First-principles data

The reaction [C2H3N3]* + Ru(tmm)(CO)3 → [C2H3N3]Ru(tmm)(CO)2* + CO (Ru(tmm)(CO)3 = tricarbonyl(trimethylenemethane)ruthenium) at a full inhibitor layer of 1,2,4-triazole (bound by triazole → C2H3N3*; 3.8 per nm²), less one molecule per cell, on Ru (0001), bare (A = 1.57 nm², P = 10 Pa) was studied in transition-state theory on rev-vdW-DF2//r²SCAN+rVV10 (remark: not checked against measurements; from a constrained structure, not a true saddle; other bonds change too; the rate leaves out the wait in a deeper state, so may be far too fast; the top may be a constrained point on the way into the layer; with estimated vibrations), where its log10 of the net rate per site in s⁻¹, ignoring competing reactions (150 °C) equals 1.8, its log10 of the net rate per site in s⁻¹, ignoring competing reactions (250 °C) equals 1.3 and its log10 of the net rate per site in s⁻¹, ignoring competing reactions (350 °C) equals 1.0. An Al atom (in AlCl2; bonded to 2 Cl, and to O and Ir of the surface) of reacted AlMeCl2 (split into AlCl2 (on Ir and O) and CH3 (on O)) on O-covered Ir(111) (0.25 ML, fcc sites, 2×2) (0.98 nm⁻² coverage) was studied in RPBE ΔSCF on r²SCAN+rVV10 geometries (remark: its lab check passed, but had no case like this; its calibration, in a metal, may not carry over; other products may be lower), where its core-level Al 2p3/2 binding energy (from the Fermi level, calibrated to one measured line) equals 73.29 eV. Within optB86b-vdW, a parallel bilayer of MoSe2 on WSe2 midway between AbA BcB and AbA CaC stacking (sites lettered from the bottom, anions in capitals, strained to a common lattice) (remark: not checked against measurements) is found to have an electrostatic potential step (vacuum above minus below) of -35.1 mV. gaseous HfCp(NH2) (name: amido(cyclopentadienyl)hafnium) was studied in binary-encounter-Bethe (BEB) theory on Hartree-Fock orbitals with an ωB97M-V threshold (remark: not checked against measurements; Hartree-Fock's electronic state may differ from DFT's; spin-contaminated), where its electron-impact ionization rate coefficient (Maxwellian electrons, kT = 2 eV) equals 2.5e-15 m³/s, its electron-impact ionization rate coefficient (Maxwellian electrons, kT = 3 eV) equals 1.1e-14 m³/s, its electron-impact ionization rate coefficient (Maxwellian electrons, kT = 5 eV) equals 4.5e-14 m³/s and its electron-impact ionization rate coefficient (Maxwellian electrons, kT = 10 eV) equals 1.7e-13 m³/s.